DFT results

Calculations on the vacancy–Ca complex (V<sub>N</sub>–Ca<sub>Ga</sub>) in gallium nitride (GaN) (charge +1, spin 1/2, about Cs symmetry, nucleus: Ga with 4 N at 1.92 to 1.98 Å, 3.02 Å from the atom with the most spin, mean of 2 alike) with HSE06 (remark: rough, as it's sensitive to the k-mesh; the isotropic part lacks core polarization) yield a principal value of A(⁶⁹Ga) closest to zero of 21.6 MHz, a middle principal value of A(⁶⁹Ga) by magnitude of 22.0 MHz and a gallium-69 hyperfine parameter along the principal axis of strongest coupling of 27.6 MHz.